DFT results

DFT-LDA gives orthorhombic HfZrNi4B4 (#65) (remark: doubtful: it includes the strain energy of another functional's geometry) a formation energy per atom of -0.7 eV atom⁻¹. PET-OMAD-S (machine-learned potential) gives Mo6PtCu (Pm-3) a mean atomic volume of 15 A^3/atom. N12-SX gives cubic CsRbV2N4 (#216) a m_e* of 0.30 m_0. r2SCAN meta-GGA gives Cd2Si2P3Sb (C2) an average distance from the Si site to its 4 nearest neighbors of 2.340 Å. MS1 predicts that rhombohedral CsH (#160) has a theoretical smallest valence-to-conduction band gap at the same k-point of 3.191 eV. Experimentally, CsH (Fm-3m) has a band gap of 4.4 eV (at zero pressure). HSE06 hybrid DFT gives cubic Ir2CuGa (#225) (on the lattice of Ir2CuAl) a theoretical band-gap energy of 0.0 eV. r2SCAN meta-GGA gives RuAsO4 (I41md) a lowest zone-center optical phonon frequency (negative if imaginary) of 141.5 cm^-1. DFT-LDA gives orthorhombic CuSn3O4 (#25) a mean atomic volume of 16 A^3/atom.